Simulation summary

compound	symmetry	case	functional	remark	result
LiCuC2	P4/mmm	-	HSE	without LO-TO splitting	highest phonon wavenumber at q = 0 (without LO–TO splitting) 2057 cm^-1
Na3MnH6	R-3	-3.6% biaxial strain parallel to (11-20)	DFT-LDA	-	net magnetic moment μ 0.2 μB/atom
VWPd2	Cmmm	-	TPSS	-	ΔHf 0.0 eV/atom
Nb3VW2	P3m1	-	DFT-LDA	-	density of electronic states g(E) within roughly 0.4 eV on either side of the Fermi level 1.042 states/eV per atom
Cs2BaMg2S4	C2/m	-	TASK	-	average electron effective mass 0.59 m_0
BaPdSn3	Fmm2	-	GGA-PBEsol	-	V/N 26 Å3/atom
AsNO	P-4	-	GGA-PBEsol	-	lowest zone-center optical phonon frequency (negative if imaginary) 60.42 cm^-1; average lattice thermal conductivity at room temperature 11.48 W/m-K; κL (⊥ c, 300 K) 13.50 W/m-K; κL along the c axis at room temperature 7.426 W/m-K; Tr(κL)/3 at room temperature with zero isotopic mass variance 11.48 W/m-K
Mg6GeO8	Fm-3m	at 12 GPa	TPSS	-	V/N 9 Å3/atom
WPt5	P2/m	-	vdW-DF2	-	V/N 17 Å3/atom
CaYGe2	Amm2	-	HSE	doubtful: it includes the strain energy of another functional's geometry	ΔHf -0.8 eV/atom
FrKCl2	R-3m	-	LDA (VWN)	-	calculated energy gap 4.1 eV
VCoGe	P63/mmc	-2.4% biaxial strain in the (0001) plane, other dimensions held	AM05	-	total energy per atom referenced to zero strain 26.26 meV/atom; average in-plane normal stress (+ tensile, − compressive) -15.25 GPa
InGaSSe	P3m1	+0.75% biaxial strain in the (0001) plane	CAM-B3LYP	-	calculated minimum direct band gap 3.679 eV
Ir5Ni	P4/mmm	-2% biaxial strain parallel to (110)	GGA-PBEsol	-	density of electronic states g(E) within roughly 0.2 eV on either side of the Fermi level 0.994 states/eV per atom; total energy per atom referenced to zero strain 21.57 meV/atom; average in-plane normal stress (+ tensile, − compressive) -13.44 GPa
Sr4MgSe5	R-3m	-	HSE	doubtful: it includes the strain energy of another functional's geometry	ΔHf -2.1 eV/atom
WMo2Se2Te4	P-6m2	-	PBEsol+DMFT	-	maximum PM-phase persistent d-shell moment 0.000 μ_B; largest instantaneous d-shell moment m_inst 1.772 μ_B
InTe	Fm-3m	-1% uniaxial strain along [111]	HISS	-	density of electronic states g(E) within roughly 0.2 eV on either side of the Fermi level 0.438 states/eV per atom; mean Fermi velocity ⟨vF⟩ 10.22 10⁵ m/s; total energy per atom referenced to zero strain 0.471 meV/atom; axial stress under uniaxial loading (tensile positive) -0.381 GPa
Mg2NiAg	Fm-3m	-	BLYP	-	ΔHf -0.2 eV/atom
B4P3Sb	Amm2	-	GGA-PBEsol	without LO-TO splitting	highest phonon wavenumber at q = 0 (without LO–TO splitting) 786 cm^-1
NSe2O	P-1	-	r²SCAN+D3(BJ)	-	calculated minimum direct band gap 1.481 eV
SrPbLaTaO6	Cm	-	r²SCAN	-	ΔHf -2.9 eV/atom
Sr2Y2AgAuSe2Te4	Amm2	-	DD-r²SCANH+SOC	-	calculated energy gap 1.6 eV
TiCo2Al2	I4/mmm	-	r²SCAN	doubtful	ΔHf -0.3 eV/atom
Cu3In2Ge	P6/mmm	-	HSE	-	V/N 18 Å3/atom
InGa2NAs2	Imm2	under +2.25% shear between [100] and [001]	r²SCAN+SOC	-	density of electronic states g(E) within roughly 0.2 eV on either side of the Fermi level 0.042 states/eV per atom; total energy per atom referenced to zero strain 1.787 meV/atom; shearing stress 1.273 GPa
La2Co4Ge3As	Amm2	-	r²SCAN	-	density of electronic states g(E) within roughly 0.2 eV on either side of the Fermi level 0.587 states/eV per atom; spin polarisation of the electronic states near the Fermi level -0.49 %; largest local magnetic moment (spin contribution) 0.991 μ_B
Mg5SSeTe3	R3m	-	PET-MAD-S 1.6 (machine-learned potential)	-	isotropic shear modulus μ (Hill approximation) 15.41 GPa; Hill-averaged Young's modulus 41.04 GPa; C11 64.99 GPa; C12 28.51 GPa; C13 26.47 GPa; C33 72.76 GPa
HfPd	P2_1/m	-	r²SCAN	-	density of electronic states g(E) within roughly 0.2 eV on either side of the Fermi level 0.571 states/eV per atom; mean Fermi velocity ⟨vF⟩ 3.366 10⁵ m/s; directionally averaged bare plasma frequency 3.602 eV; direction-averaged ρλ 16.96 10⁻¹⁶ Ω m²
Ba2SrMn2O8	R-3m	-	HISS	-	net magnetic moment μ 0.3 μB/atom
B5AlP4As2	P3m1	-	GGA-PBEsol	-	calculated energy gap 0.0 eV
V2RhGa	P4/mmm	-	MS-PBEl	-	V/N 14 Å3/atom
HfPt8	I4/mmm	-	SevenNet-0 (machine-learned potential)	-	V/N 16 Å3/atom